* cyclo[CH2CH2CH2CH2CHCH]* → cyclo[CH2CH2CH2CHCHCH]* + H* on Co(0001): harmonic transition-state theory on RPBE//rev-vdW-DF2 log10 of the backward rate constant in s⁻¹ (300 °C, per site at unit coverages) 8.4, log10 of the reaction probability per collision from the gas (300 °C) -11.2
* La,Ti-codoped polar orthorhombic (Pca2_1) Hf0.5Zr0.5O2 with La on 12.5% and Ti on 6.25% of the cation sites and compensating vacancies on 3.12% of the O sites, stress-free, one quasi-random Hf13Zr13La4Ti2O62 cell, uniform polarization reversal with oxygen crossing the cation planes, through Pbcm: DFT-LDA (remark: not checked against measurements; includes an atom's hop to another site) switching barrier 178.1 meV per formula unit, energy of the reversed state relative to the start, with the dopants left in place 17.2 meV per formula unit, spontaneous polarization (half the charge switched along c) 76.8 μC/cm²
* gaseous BH2(SiMe3), name: (trimethylsilyl)borane: ωB97M-V//ωB97X-D3(BJ) B 2p share of the extra electron's orbital in the relaxed anion 86 %, Si 3p share of the extra electron's orbital in the relaxed anion 5 %, root-mean-square radius of the extra electron's orbital in the relaxed anion 2.0 Å
* gas-phase ligand exchange IrCp(CO)2 + AlH3 → IrH(CO)2 + AlH2Cp: ωB97X-D3(BJ) reaction entropy at 298 K and 1 bar 46.0 J/(mol K), zero-point contribution to the reaction enthalpy 3.0 kJ/mol
* a free-standing (-111) film of 8 cation layers cut from monoclinic (P21/c) HfO2, in-plane lattice relaxed, with areas as cut, bare: r2SCAN+rVV10 (remark: the same calculation in HSE06 missed its lab check; the k-mesh can miss a band edge) ionisation energy (from the bulk band edge, mean of both faces) 7.29 eV
* TiN(111) slab capped by a complete O plane in place of the next N plane, with one O–H bond per three capping O atoms, C atom (in C6H19N2Si, which has no bond to the surface; bonded to 3 H and Si; C-Si 1.84 Å) of reacted SiMe2(NMe2)2 (turned into C6H19N2Si (with H from the slab, with no bond to the surface)), coverage 1.08 per nm²: PBEsol ΔSCF on r2SCAN+rVV10 geometries (remark: not checked against measurements; an idealized termination; other products may be lower; the hole is probably overscreened in this small cell; a charge-transfer final state, so the main line may lie higher) core-level C 1s binding-energy shift (relative to C bonded to 3 H and Si in gaseous SiMe2(NMe2)2, after adding the adsorbate-free surface's work function) -0.27 eV
* aqueous ligand substitution [As(OH)3] + H4SiO4 → [As(H3SiO4)(OH)2] + H2O, ligand, in any protonation state: silicate: r2SCAN-D4/SMD//B3LYP-D4 with no outer waters (remark: not checked against measurements, and ωB97M-V/SMD's mean absolute error on binding constants is 8.1 log units) log10 of the equilibrium constant at 25 °C -1.4
* Sc_Ga–O_N pair at the 180° (10-10) domain wall in wurtzite GaN, the zigzag inversion boundary IDB*, charge +1, defect at (0.333, 0.667, 0) and (-0.333, 0.333, 0) of the non-polar parent's cell, one defect per 99 Å² of wall, wall moving held flat: r2SCAN+rVV10 (remark: not checked against measurements) barrier for the same area of wall without the defect 3.439 eV
* wurtzite AlN with Ge on 6.25% of the cation sites and compensating vacancies on 2.08% of the cation sites, stress-free, one quasi-random Al44Ge3N48 cell, single domain: r²SCAN (remark: not checked against measurements) elastic constant C11 387 GPa, elastic constant C12 131 GPa, elastic constant C13 102 GPa, elastic constant C33 367 GPa, elastic constant C44 118 GPa
* one Li atom on free-standing graphene with a single C vacancy, at 4% biaxial tension: r2SCAN+rVV10 (remark: not checked against measurements) barrier to pass through the sheet from where it lands 1.71 eV
* amorphous In-Ga-Zn oxide (In:Ga:Zn = 1:4:1), In atom (bonded to 6 O; 3.68 Å from the defect) at interstitial H (charge -1; as a hydroxyl; nearest metals Ga at 2.4 Å, Ga at 2.4 Å, Ga at 2.5 Å, In at 2.7 Å and In at 2.9 Å): HSE06 on r2SCAN geometries (remark: such values missed their lab check, which had only other elements; a learned potential made the glass; metals trap two of the electrons, and in HSE06 such forms are almost never as stable as charge +1; includes a lasting rearrangement of the glass) quadrupole coupling C_Q of ¹¹⁵In -87 MHz
* the gas-phase reaction AlH2(OEt) → AlH3 + MeCHO: r2SCAN-D4//PBE0-D3(BJ) (remark: not checked against measurements) reaction enthalpy at 298 K 203.7 kJ/mol